## Ge dangling bond back-bonded to three Ge atoms near the GeO2/Ge(001) interface, 1.5 Å into the Ge from interface 2, total charge 0, reaction: Ge• + H2 → Ge-H + H
DFT-HSE06 results
remark: one path at one site in one model; the released atom ends up bonded, not free; not checked against measurements
transition-state energy relative to the isolated neutral dangling bond and gas-phase H2: 1.12 eV
final-state energy relative to the isolated neutral dangling bond and gas-phase H2: 1.01 eV
ΔE(∞), reactants and products each at infinite separation: 1.45 eV

## gaseous PMe2(iPr), name: isopropyldimethylphosphine
ωB97M-V//ωB97X-D3(BJ) results
cation energy change on optimisation from the neutral molecule's geometry: -0.70 eV